DFT results

Formula; Symmetry; System; Functional; Remark; Result
MgTi4N5(001) surface; Immm, #71; film thickness 7.5 Å; SevenNet-l3i5 (machine-learned potential); -; γ_surf 2.53 J m-2
HgSb2; I41/amd, #141; -; r2SCAN; doubtful; density of states within about 0.2 eV of the Fermi energy 0.349 states/eV per atom
LaAuGaAl2(100) surface; Imm2, #44; film thickness 8.6 Å; r²SCAN+SOC; -; electron work function 4.05 eV
TaNb4C5; R-3m, #166; neutral Nb-site vacancy (VNb) (site 1 of 2), 40-atom simulation cell; HISS; -; density of states within about 0.4 eV of the Fermi energy 0.246 states/eV per atom
cadmium cyanamide; R-3m, #166; Ge incorporated on the N sublattice (GeN), 6.25% Ge substitution; HSE06; -; "net spin magnetisation per cell 1 μB; max. atomic spin moment ms 0.263 μB"
Pt5Cu(100) surface; C2/m, #12; film thickness 11.6 Å; HSE12s; -; calculated E_gap 0.00 eV
Ba3SrNi2Bi2O12; P-4m2, #115; -; r2SCAN; -; enthalpy of formation -1.91 eV atom⁻¹
Cs2AgBiI5Br; I4mm, #107; -; PBEsol; -; orientationally averaged effective hole mass (harmonic average) 0.311 mₑ
Ti3GaC(100) surface; P4/mbm, #127; film thickness 8.7 Å; HISS; doubtful: it includes the strain energy of another functional's geometry; γ_surf 2.50 J m-2
FeRhCo2N; P2/m, #10; C incorporated on the N sublattice (CN), 1 out of 6; HSE06; doubtful: it includes the strain energy of another functional's geometry; substitutional energy 0.96 eV
TiRh3In2; P4/mmm, #123; -; HSE12s; -; calculated E_gap 0.00 eV
Al2Te2ClI; Cm; neutral Cl vacancy, 36-atom cell, from the pure elements; r²SCAN+D3(BJ); -; ΔEf 3.65 eV
Rb2O4ICl; C2/m, #12; -; MACE-MPA-0 (machine-learned potential); -; volume per atom 22.9 Å3/atom
Sc3PdAg2; P4/mmm, #123; -; HISS; -; density of states within about 0.2 eV of the Fermi energy 0.573 states/eV per atom
Fe2AlGe; P4/mmm, #123; -; r2SCAN; -; "a 3.991 Å; length of lattice vector c 2.855 Å"
Sc2Ni4GaGe3; P-4m2, #115; Zn incorporated on the Ge sublattice (ZnGe) (4-fold site), 1 out of 12; HSE06; doubtful: it includes the strain energy of another functional's geometry; substitutional energy 0.78 eV
Y6GeTe3Se2(010) surface; C2/m, #12; film thickness 6.2 Å; HSE12s; -; calculated E_gap 0.00 eV
Ca2VN3; Cmc21, #36; Ta incorporated on the vanadium sublattice (Ta_V), 1 out of 6; HSE06; -; substitutional energy -0.42 eV
GdNbO4; I41/a; (101) surface, 4.7 Å film; r²SCAN+SOC; -; "max. atomic spin moment ms 6.726 μB; maximum absolute m_orb over all atomic sites 0.002 μB"
Ba2Zn4Ga3Ge; C222, #21; Cd incorporated on the Ga sublattice (CdGa) (5-fold site), 1 out of 9; PBEsol; doubtful; substitutional energy 0.41 eV
SrCa2MgAu4; R-3m, #166; -; r2SCAN; -; density of states within about 0.4 eV of the Fermi energy 0.513 states/eV per atom
Rh4Ni; I4/m, #87; -; PBEsol+DMFT; -; "maximum long-time d-shell magnetic moment in the paramagnetic phase 0.242 μB; max. instantaneous d moment 1.310 μB; mass enhancement m*/m 1.402"
Mo2CrS2Se4; P3m1; -; r²SCAN+rVV10; doubtful: the moment doesn't fit the electron count, so bands are partly filled on this k-mesh; "net spin magnetisation per cell 8.125 μB; max. atomic spin moment ms 2.366 μB"
V13W3; Amm2, #38; Nb incorporated on the W sublattice (Nb_W) (next to 12 V and 2 W), 1 out of 6; r²SCAN+SOC; -; substitutional energy 0.42 eV